First-principles data

AgGa(SeO4)2 (P-3, #147) was studied in DFT (r2SCAN), where its mean Bader charge (Ag) equals 0.77 e, its mean Bader charge (Ga) equals 2.12 e, its mean Bader charge (Se) equals 3.00 e and its mean Bader charge (O) equals -1.11 e.
Within DFT (r2SCAN), ScZrRuRh (P4mm, #99) is found to have a quadrupole coupling size (Zr) of 4.59 MHz, a highest NQR line (Zr) of 1.38 MHz, a field gradient Vzz (Ru) of 1.43 ×10²¹ V/m², a field gradient's asymmetry (Ru) of 0.00, a quadrupole coupling size (Ru) of 15.9 MHz and a highest NQR line (Ru) of 4.76 MHz.
K2PuHfSe4 (P2/m, #10) was studied in r²SCAN+rVV10, where its magnetic moment equals 0.7 μB per atom.
Tl3Tm3PaS8 (R-3m, #166) was studied in r²SCAN+rVV10, where its net moment without 4f moments equals 0.00 μB per formula unit.
Within DFT (r2SCAN), CsRbCdPb (P2_1/m, #11) is found to have a theoretical least direct gap with spin-orbit coupling of 0.52 eV.
Within r²SCAN+rVV10, NiPt5Te12 (C2/m) is found to have a mean Bader basin volume (Ni) of 12.6 Å³, a mean Bader basin volume (Pt) of 20.6 Å³ and a mean Bader basin volume (Te) of 29.1 Å³.
YMgPt2Al2 (P-3m1, #164) was studied in DFT (r2SCAN), where its bulk modulus equals 110 GPa.
Within DFT (r2SCAN), Y4ZnC2Bi (P-6m2, #187) is found to have a theoretical band gap with spin-orbit coupling of 0.00 eV.